DFT results

Task: estimate the PBE result for GeSi2N4 (space group P21/m) (remark: doubtful: it includes the strain energy of another functional's geometry).
Answer: formation energy -0.70 eV/atom

Task: estimate the r²SCAN result for InGa3N4 (space group P-43m).
Answer: formation energy -0.46 eV/atom